transition-state theory on HSE06-D3(BJ)//r2SCAN+rVV10 gives the reaction Mo(MeCp)(CO)2(NO) → Mo(MeCp)(CO)(NO)* + CO (Mo(MeCp)(CO)2(NO) = dicarbonyl(methylcyclopentadienyl)(nitrosyl)molybdenum) on β-Si3N4(0001) with surface group densities of 6.0 nm⁻² (OH) and 6.0 nm⁻² (NH) (1.50 nm² periodic slab, gas held at 10 Pa) (remark: r2SCAN+rVV10 missed its lab check on sticking probabilities; a lower path may exist; the slab has a lower form; with estimated vibrations) a log10 of the net rate per site in s⁻¹, ignoring competing reactions (150 °C) of -10.6, a log10 of the net rate per site in s⁻¹, ignoring competing reactions (250 °C) of -8.8, a log10 of the net rate per site in s⁻¹, ignoring competing reactions (350 °C) of -7.6 and a log10 of the net rate per site in s⁻¹, ignoring competing reactions (450 °C) of -6.7.
HSE06 + Boltzmann transport with a constant mean free path predicts that Rh5Ga2As [Pbam, orthorhombic] (DFT-r2SCAN optimised structure, c_0 < a_0 < b_0) (remark: the same calculation in r2SCAN missed its lab check) has an ordinary weak-field Hall coefficient at 295 K (negative if electron-like) (field along a) of 0.954 ×10⁻¹⁰ m³/C, an ordinary weak-field Hall coefficient at 295 K (negative if electron-like) (field along b) of 0.477 ×10⁻¹⁰ m³/C, an ordinary weak-field Hall coefficient at 295 K (negative if electron-like) (field along c) of 1.64 ×10⁻¹⁰ m³/C and an ordinary weak-field Hall coefficient at 295 K (negative if electron-like) (averaged over directions) of 1.02 ×10⁻¹⁰ m³/C.
PBEsol ΔSCF on r2SCAN+rVV10 geometries predicts that a C atom (bonded to H and C, and to 3 Ru of the surface; one of 2 alike) of intact adsorbed C2H2 on bare Ru(0001) surface (adsorbate coverage of 0.99 per nm²) has a core-level C 1s binding energy (from the Fermi level, calibrated to one measured line) of 284.07 eV.
r2SCAN+rVV10 predicts that the reaction Mo(CO)6 → Mo(CO)5* + CO at a full inhibitor layer of pivalic acid (bound by tBuCOOH + OH* → C5H9O2* + H2O; 2.8 per nm²), less one molecule per cell, on amorphous SiO2 with 4.1 OH per nm² (1.45 nm² cell) (remark: not checked against measurements; one patch of a glass that a learned potential made; the slab has a lower form) has a transition-state energy (relative to the separated reactants) of 0.73 eV, an activation barrier (from the adsorbed state) of 1.39 eV, a shift of the transition-state energy by the inhibitor (inhibited less uninhibited surface, each at its best site) of 0.35 eV, a reaction energy (from the separated reactants to the adsorbed products) of 0.37 eV and a reaction energy (from the separated reactants to the separated products) of 0.61 eV.
RPBE//rev-vdW-DF2 predicts that the dissociation of adsorbed CCHCHC into adsorbed CHCHC and adsorbed atomic carbon on the Si-terminated (111) surface of C54 TiSi2 (remark: the surface itself rearranges; a much lower path may exist) has an activation barrier from the adsorbed reactant of 1.32 eV.
DFT-r2SCAN gives a sulfur substitutional on oxygen (S_O) in monoclinic HfO2 [P21/c, monoclinic] (O site with Hf coordination number 3 and average bond distance 2.08 Å, supercell moment 1 μB for charge +3, 0 μB for charge +2) (remark: it has rearranged away from the named sites; one charge is never the lowest (negative U); the host also self-traps holes; such barriers missed their lab check, and real ones can be far lower) a classical capture barrier from the configuration-coordinate curves (hole capture at charge +2) of 0.24 eV.
r2SCAN+rVV10 gives the AlN(0001) surface with 3/4 ML NH2 and 1/4 ML NH3 atop Al, after substitution of F for 3.0 NH2 per nm² (cell area 1.00 nm²) (remark: the polar slab has an unscreened field) a highest occupied level of the slab's upper half (relative to vacuum) of -5.38 eV and a lowest unoccupied level of the slab's upper half (relative to vacuum) of -1.10 eV.
HSE06-D3//r2SCAN+rVV10 gives H* on hydroxylated m-ZrO2(001) at 7.5 bridging OH per nm² (0.93 adsorbates per nm²) (remark: not checked against measurements) an adsorption energy (negative if bound) of -0.83 eV and an adsorption energy (against half a free H2 molecule) of 1.44 eV.
HSE06-D3(BJ)//r2SCAN+rVV10 with a CCSD(T) cluster correction gives the etch step (*Si)2(*SiH)SiH + Cl2(g) → (*Si)2SiHCl + *SiHCl (Cl2 breaking the Si-Si dimer bond) on dimer-reconstructed Si(100)-(2×1) surface with each dimer atom capped by one H (cell area 1.18 nm²) (remark: not checked against measurements) an adsorption energy before reaction (negative if bound) of -0.20 eV and a reaction energy (from the separated reactants to the product) of -3.52 eV.
ωB97M-V//PBE0-D3(BJ) gives the gas-phase reaction BiCl3 + HF → BiFCl2 + HCl (remark: not checked against measurements) a reaction enthalpy at 298 K of 27.6 kJ/mol, a Gibbs energy of reaction at 298 K and 1 bar of 24 kJ/mol, a Gibbs energy of reaction at 500 K and 1 bar of 21 kJ/mol and a Gibbs energy of reaction at 700 K and 1 bar of 18 kJ/mol.
LDA on r2SCAN+rVV10 geometries gives Mg_Ga at the 180° domain wall parallel to (21-30) in hexagonal wurtzite GaN (IDB* structure, kink-kink separation 2.5 cells, kink-mediated wall motion using the existing kinks, defect charge state q = -1, areal density 1/(87 Å²) on the wall) (remark: not checked against measurements; uncorrected for its images' field, which can attract the wall) a binding energy to the wall (positive if they attract) of 0.093 eV and a size of its energy difference between the two domains of 0.000 eV.
a collision-limit estimate on PBE0-D3(BJ) predicts that the gas-phase reaction In(dmap) → In + dmap (dmap: 1-dimethylamino-2-propoxo) (remark: not checked against measurements; spin-orbit coupling is treated only roughly) has a log10 of an upper bound on the high-pressure rate constant in s⁻¹ (200 °C) of -21.5, a log10 of an upper bound on the high-pressure rate constant in s⁻¹ (300 °C) of -14.8 and a log10 of an upper bound on the high-pressure rate constant in s⁻¹ (400 °C) of -10.1.
DFT-r2SCAN predicts that H_i near the SiO2/Si0.5Ge0.5(001) interface, Si0.5Ge0.5 strained to Si (2.1 Å into the Si0.5Ge0.5 from interface 1, 2 Si neighbours at charge +1, 1 Si at charge -1) (remark: one site in one model; shallow levels aren't counted; its depth differs with its charge) has a stable charge with the Fermi level at the VBM of Si0.5Ge0.5 of 1 e and a stable charge with the Fermi level at the CBM of Si0.5Ge0.5 of -1 e.
harmonic transition-state theory on rev-vdW-DF2 predicts that CH3CH2CH2* → CH3CH2CH* + H* on Co/Si-terminated CoSi(100) (remark: this method missed its lab check on barriers) has a log10 of the forward rate constant in s⁻¹ (200 °C) of 8.0, a log10 of the forward rate constant in s⁻¹ (300 °C) of 8.9, a log10 of the forward rate constant in s⁻¹ (400 °C) of 9.6 and a log10 of the backward rate constant in s⁻¹ (300 °C, per site at unit coverages) of 11.7.
LAK on r2SCAN geometries gives an O atom (bonded to 4 In; to 3 In without the defect; 3.96 Å from the defect) at an O vacancy (charge 0; the missing O was bonded to 4 In; nearest metals In at 1.9 Å, In at 2.1 Å, In at 2.3 Å, In at 3.0 Å and Ga at 3.2 Å) in In-Ga-O in the amorphous phase (In:Ga at. ratio 3:1) (remark: such values missed their lab check; a learned potential made the glass; it may ionize in a larger cell) a quadrupole coupling C_Q of ¹⁷O of 3.11 MHz.
DFT-r2SCAN gives an O atom (bonded to 2 In and 2 Ga at 1.98 to 2.22 Å) in amorphous InGaZnO4 (a-InGaZnO4) (defect-free, melt-quenched sample 4) (remark: such values missed their lab check; a learned potential made the glass; the sign means little, as η is near 1) a quadrupole coupling C_Q of ¹⁷O of -1.23 MHz and a field-gradient asymmetry η of 0.99.